anatase TiO2 with 1 V for Ti and 1 N for O in 16 formula units, lowest arrangement found, stress-free, space group Pm, the ideal anatase cell's axes a ≤ b by PBEsol on r2SCAN+rVV10 geometries (remark: this method missed its lab check) → ion-clamped dielectric constant in the a direction 7.02, ε∞ (E ∥ b) 6.92, cc component of the high-frequency dielectric tensor ε∞ 6.45
perovskite SrHfO3 with 6 Sn for Hf in 8 formula units, one quasi-random cell, stress-free, space group P-1, pseudocubic axes a ≤ b ≤ c by LDA (remark: the same calculation in PBEsol on the r2SCAN+rVV10 structure missed its lab check) → ion-clamped dielectric constant in the a direction 4.32, ε∞ (E ∥ b) 4.35, cc component of the high-frequency dielectric tensor ε∞ 4.33